1. Hf2V3Re (P63/mmc), (0001) surface: r2SCAN surface formation energy 2.77 J m⁻²